Simulation summary

Task: estimate the HSE06 result for KMg4As3 (R-3m).
Answer: theoretical band gap 1.52 eV